LaAgOS (Cmme) by DFT (PBEsol) → calculated E_gap 1.61 eV